Computed values

With r2SCAN meta-GGA, we obtain for an O atom (neighbours Zn at 1.96 Å (which has 3 O), In at 2.02 Å (5 O), In at 2.18 Å (6 O); 3.08 Å from the defect) at an O vacancy holding one H (charge +1; as H on metal; the missing O was bonded to 1 In and 3 Zn; nearest metals Zn at 1.9 Å, Zn at 2.0 Å, In at 2.0 Å, Zn at 2.8 Å and Zn at 3.3 Å) in amorphous InGaZnO4 (remark: not checked against measurements; a learned potential made the glass; includes a lasting rearrangement of the glass; without the cell's charged background, about 0.2 eV higher per unit of positive charge; with the core hole its sign may differ) an initial-state ΔBE(O 1s) vs. the O mean in the defect-free film of -0.07 eV and a ΔE$_{B}$(O 1s, initial state) with respect to the same site in the defect-free cell of -0.36 eV.
Calculations on Ga on Hf's site near the interface of amorphous HfO2 on amorphous InGaZn4O7 (6.1 Å into the amorphous HfO2 from interface 1, at a site bonded to 7 O) with r2SCAN meta-GGA (remark: one site in one model; shallow levels aren't counted; includes a wider rearrangement of the stack) yield a q(E$_{F}$ = E$_{VBM}$), a-InGaZn$_{4}$O$_{7}$ of 1 e and a defect charge state with the Fermi level at the conduction band edge of amorphous InGaZn$_{4}$O$_{7}$ of -1 e.
With HISS, we obtain for N occupying the oxygen site in a-In$_{2}$O$_{3}$ (site: O, original coordination: 3 In (2.07, 2.08, 2.14 Å), Fermi level: CBM, reference states: ½N$_{2}$ and ½O$_{2}$) (remark: a learned potential made the glass; not checked against measurements, and a related check on crystals missed; a single hole may be bound too weakly; one site in one model) a charged-state formation energy (q = 0) of 4.67 eV.
Calculations on an O atom (bonded to 2 In and 1 Ga; 3.64 Å from the defect) at interstitial H (charge -1; as a hydroxyl; nearest metals In at 2.6 Å, In at 2.8 Å, In at 2.9 Å, Ga at 3.0 Å and In at 3.1 Å) in amorphous In-Ga-Zn-O (In:Ga:Zn = 2:2:1) with r2SCAN meta-GGA (remark: not checked against measurements; a learned potential made the glass; the structure isn't a minimum in HSE06; metals trap two of the electrons, and in HSE06 such forms are almost never as stable as charge +1; includes a lasting rearrangement of the glass; without the cell's charged background, about 0.2 eV higher per unit of positive charge; with the core hole its sign may differ) yield an initial-state ΔBE(O 1s) vs. the O mean in the defect-free film of -0.11 eV and a ΔE$_{B}$(O 1s, initial state) with respect to the same site in the defect-free cell of 0.15 eV.
With HSE06+D3(BJ)//r2SCAN+rVV10, we obtain for Ir/1T-SnS$_{2}$ monolayer (single adatom) (including reactions with the surface) (remark: the same calculation in r2SCAN+rVV10 missed its lab check; it reacts with the surface, and a lower structure may well be missing) a −E$_{ads}$, relative to the free atom (positive for stable adsorption) of 5.41 eV.
Calculations on Si on Hf's site in HfO2 [Pca21] with r2SCAN with HSE06 band edges (remark: the host's gap may be too narrow; the carriers probably lie mostly on the host's atoms) yield a (0/-) level relative to the valence band maximum of 4.76 eV and a (0/-) level's depth below the conduction band minimum of 1.33 eV.
Calculations on an O atom (neighbours Ga at 1.90 Å (which has 3 O), Ga at 1.93 Å (4 O), Zn at 2.11 Å (4 O), Ga at 2.21 Å (5 O); 2.8 Å from the defect) at an O vacancy (charge +1; the missing O was bonded to 1 Ga and 3 Zn; nearest metals Zn at 1.4 Å, Ga at 1.6 Å, Ga at 3.2 Å, Zn at 3.2 Å and Ga at 3.6 Å) in amorphous In-Ga-Zn-O (In:Ga:Zn = 1:3:2) with HSE06 on r2SCAN geometries (remark: not checked against measurements; a learned potential made the glass; this form is never the stable one in HSE06) yield an oxygen-17 isotropic hyperfine coupling (HFC) of -36.7 MHz, a ¹⁷O hyperfine principal value (smallest in magnitude) of -26.8 MHz, a ¹⁷O HFC tensor principal value of intermediate magnitude of -26.9 MHz and a principal ¹⁷O hyperfine coupling constant of largest magnitude of -56.3 MHz.
Calculations on the Mg-Hg compound Mg$_{3}$Hg [R32, rhombohedral] (r²SCAN geometry) with r2SCAN + Boltzmann transport with a constant mean free path (remark: this method missed its lab check; the mean Hall coefficient's sign depends on the scattering that is assumed; the bands' parts of the mean Hall coefficient nearly cancel, so unequal scattering could change even its sign) yield a low-field Hall coefficient R$_{0}$ for H ∥ a at T = 295 K of -0.637 ×10⁻¹⁰ m³/C, a weak-field ordinary Hall constant at 295 K for a c-axis field (positive if hole-like) of -1.20 ×10⁻¹⁰ m³/C and an ordinary Hall coefficient R$_{0}$ in the weak-field limit at 295 K, averaged over directions (negative for electron-like carriers) of -0.824 ×10⁻¹⁰ m³/C.
Calculations on a rutile cell of 8 TiO$_{2}$ formula units with 2 Ti replaced with La and 1 O atom removed (lowest-energy site configuration examined, film of (110) orientation biaxially strained to -2%, P1 space group, axes as in ideal rutile with b ≥ a) with PBEsol on r2SCAN+rVV10 geometries (remark: this method missed its lab check; the rutile cell is probably only metastable; the rutile cell is partly reconstructed; for one orientation of the dopants) yield an optical dielectric constant along the a axis of 4.97, a high-frequency dielectric constant along b of 5.03 and an optical permittivity ε$_{∞}$ along c of 5.39.
With r2SCAN meta-GGA, we obtain for the amorphous form of Ru$_{72}$B$_{28}$ (without spin polarization) (remark: not checked against measurements; a learned potential made the glass; rough, from one cell) a bulk modulus of 310 GPa.
With r2SCAN+rVV10//rev-vdW-DF2, we obtain for Al/Ni-terminated NiAl(110) with adsorbed AlF$_{2}$I (remark: the same calculation in rev-vdW-DF2 missed its lab check on binding energies; a bond is so stretched that an adsorbate may be little more than its pieces) an adsorption free energy in the harmonic approximation at 200 °C and 10 Pa of -1.14 eV, an adsorption free energy in the harmonic approximation at 300 °C and 10 Pa of -0.88 eV and an adsorption free energy in the harmonic approximation at 400 °C and 10 Pa of -0.62 eV.
With r2SCAN ΔSCF on r2SCAN+rVV10 geometries, we obtain for a surface Co atom (bonded to H and 9 Co, and to Si of the adsorbate; 0.1 Å above the adsorbate-free surface's top heavy atom) beside reacted SiHMe3 (split into C3H9Si (on Co) and H (on Co)) on clean Co(0001) surface (at a coverage of 1.19/nm²) (remark: its lab check passed, but had no case like this; other products may be lower; about the mean of a spin-split line) a XPS chemical shift of Co 2p3/2 from the substrate component of -0.10 eV, a Co 2p3/2 initial-state shift vs. the substrate line of -0.09 eV and a relaxation contribution to the Co 2p3/2 chemical shift with respect to the substrate peak of -0.01 eV.
Calculations on the reaction Si-C + CH3OH → Si-OCH3 + H-C of one molecule with one Si-C bond in hydrogenated amorphous SiCN with 39 atomic percent hydrogen (simulated as Si$_{36}$N$_{22}$C$_{28}$H$_{54}$) (min. found across such bonds) with rev-vdW-DF2 on r2SCAN+rVV10 geometries (remark: barely checked against measurements; the glass is a bond-switching model; probably about 0.2 eV too low, to judge by coupled cluster on molecules) yield a transition-state energy relative to the gas-phase molecule and pristine glass of 0.42 eV.
Calculations on an In atom (neighbours O at 2.07, 2.15, 2.19, 2.20, 2.32 and 2.45 Å; nearest metal Ga at 3.00 Å; 4.17 Å from the defect) at an O vacancy (charge +1; the missing O was bonded to 1 In and 3 Ga; nearest metals Ga at 2.1 Å, In at 2.1 Å, Ga at 2.2 Å, Ga at 2.4 Å and Ga at 3.2 Å) in In-Ga-O in the amorphous phase (In:Ga at. ratio 1:2) with LAK on r2SCAN geometries (remark: not checked against measurements; a learned potential made the glass; it may ionize in a larger cell; the isotropic part lacks core polarization; this form is never the stable one in HSE06) yield a ¹¹⁵In Fermi contact hyperfine coupling of 74.0 MHz, a smallest-magnitude principal value of the ¹¹⁵In hyperfine tensor of 72.1 MHz, a ¹¹⁵In hyperfine interaction along the principal axis of second-strongest coupling of 72.4 MHz and a principal value of A(¹¹⁵In) with the largest magnitude of 77.5 MHz.
With r2SCAN + T-matrix and Boltzmann transport, we obtain for Mo on Si's site in 3C-SiC [F-43m] (charge +2, no free-carrier scattering, 1e20 defects/cm³) (remark: this method missed its lab check on dopants that give free carriers; the defect's scattering is probably a little low; may not be converged in the phonon mesh) a phonon thermal conductivity at 200 K of 281 W/mK, a phonon thermal conductivity at 400 K of 162 W/mK and a phonon thermal conductivity at 600 K of 118 W/mK.
With LAK on r2SCAN geometries, we obtain for SnO$_{2}$:W (P42/mnm, 4.17% of the Sn sublattice, [W] = 1.1×10²¹ cm⁻³) (periodically repeated neutral dopants, lattice constants fixed at the undoped r2SCAN values, no SOC) (remark: not checked against measurements; dopant states pin the Fermi level, so the carrier count is an estimate) a shift of the valence band maximum on doping, referenced to the host atomic cores of -0.037 eV, a band-unfolding weight of the VBM state of 99 %, a W character at the top of the valence band of 0.0 %, a VBM exchange splitting ΔE$_{ex}$ (minority − majority) of 0.000 eV, a doping-induced conduction band edge shift (aligned at the host cores) of 0.082 eV and a Bloch spectral weight of the CB edge of 95 %.
Calculations on the reaction Ni* + 2 Cl* + 2 CNCH3(g) → Ni vacancy + NiCl2(CNCH3)2(g) at a top Ni atom (originally bonded to 5 Cl) on (10$\bar{1}$4) NiCl$_{2}$ (surface unit cell of 1.44 nm²) with ωB97M-V//r2SCAN+rVV10 (remark: not checked against measurements; another spin state is close in energy) yield a net reaction energy per atom removed of 1.33 eV.
With DFT-LDA, we obtain for polar orthorhombic HfO$_{2}$ (Pca2₁) with N on 6.25% of anion sites, charge-compensated by vacancies on 3.12% of O sites (zero stress, Hf$_{32}$O$_{58}$N$_{4}$ supercell, homogeneous switching with the polar and spacer layers exchanging roles) (remark: the same calculation in r2SCAN+rVV10 missed its lab check; real films switch at far lower fields) an intrinsic coercive field for forward switching, from the steepest slope of the energy path of 8.2 MV/cm and an intrinsic E$_{c}$ from the steepest slope of the path (backward) of 7.1 MV/cm.
With r2SCAN+rVV10, we obtain for Ga(NMe2)3 adsorbed on hydroxylated α-Al2O3(0001), with 15.3 bridging OH per nm² (coverage 0.73 per nm², intact) a deformation energy of the substrate of 0.71 eV, an E(adsorbate in adsorbed geometry) − E(relaxed free adsorbate) of 1.14 eV, an E$_{int}$ between the deformed adsorbate and surface of -3.45 eV and a ΔE$_{c}$,nl on adsorption (nonlocal dispersion term) of -0.77 eV.
With ωB97M-V//ωB97X-D3(BJ), we obtain for the gas-phase dissociation BrNO⁻ (in loosely held pieces) → NBr⁻ (as loosely held pieces) + O (remark: not checked against measurements) a fragmentation energy at 0 K of 6.59 eV.
With r2SCAN+rVV10, we obtain for CO on unpassivated In$_{0.5}$Ga$_{0.5}$As(110) (adsorbed without dissociation, 0.69/nm²) (remark: the alloy is an ordered stand-in) a deformation energy of the substrate of 0.06 eV, an E(adsorbate in adsorbed geometry) − E(relaxed free adsorbate) of 0.00 eV, an E$_{int}$ between the deformed adsorbate and surface of -0.51 eV, a ΔE$_{c}$,nl on adsorption (nonlocal dispersion term) of -0.11 eV, an adsorption ΔZPE of 0.05 eV and an ω$_{max}$ of the adsorbate (harmonic) of 2163 cm^-1.
Calculations on Al on Si's site next to interstitial O in beta-Si3N4 [P63/m] (charge 0, spin 1/2, about C1 symmetry, nucleus: Si with 4 N at 1.72 to 1.74 Å, 3.07 Å from the atom with the most spin) with HSE06 hybrid DFT (remark: the isotropic part lacks core polarization) yield a ²⁹Si principal hyperfine coupling constant (smallest in magnitude) of 11.9 MHz, a middle principal silicon-29 HFC value by magnitude of 12.6 MHz and a ²⁹Si HF tensor principal value A$_{ii}$ (largest in magnitude) of 13.1 MHz.
With r2SCAN+rVV10, we obtain for a surface O atom (bonded to Si, and to Si of the adsorbate; 0.4 Å below the adsorbate-free surface's top heavy atom) beside the adsorbed product of the step O-H* + SiH(NMe2)3 → O-SiH(NMe2)2* + HNMe2 on a-SiO$_{2}$ with OH coverage of 4.1 nm⁻² (at a coverage of 0.69/nm²) (remark: one small patch, and a learned potential made the glass; the surface is metastable, as it has a lower form; the product may have lower forms) a bonded O–Si distance of 1.61 Å and an O–Si bond length to the adsorbate of 1.64 Å.
Calculations on the reaction RuO4 → RuO3* + O* at a full inhibitor layer of diethyl sulfide (bound by Et2S → C4H9S* + ½ H2; 2.7 per nm²) on clean Cu(111) surface (1.48 nm² surface unit cell) with r2SCAN+rVV10 (remark: not checked against measurements; from a constrained structure, not a true saddle; the inhibitors move aside, over an unknown barrier) yield a saddle-point energy relative to the isolated reactants of -3.14 eV, an activation barrier from the adsorbed state of 0.59 eV and a shift of the transition-state energy by the inhibitor, inhibited less uninhibited surface, each at its best site of -0.33 eV.